Calculated properties

compound & space group & system & functional & result & observed \\
\hline
(11$\bar{2}$0)-oriented InAlAsBi surface & R3m, no. 160 & 11.2 Å film & r2SCAN & surface energy γ 0.5 J/m^2 & - \\
3R-WS2 & R3m & - & PBE0 & theoretical smallest direct gap 3.084 eV & smallest direct gap 2.06 eV (3R, 77 K, A exciton transition energy, exciton binding not added) \\